Calculated properties

Task: estimate the r²SCAN result for V_O + 2H near the interface of a-Al2O3 on bixbyite In2O3(001) (0.0 Å inside the bixbyite In2O3 layer, measured from interface 1) (remark: one site in one model; a metastable level in HSE06; the passivant doesn't stay bonded at the defect; a nearby site is lower; a lower state of another sort isn't counted; its depth differs with its charge; the same calculation in HSE06 missed its lab check).
Answer: thermodynamic charge transition level ε(+4/+3) above the valence-band maximum of bixbyite In2O3 1.48 eV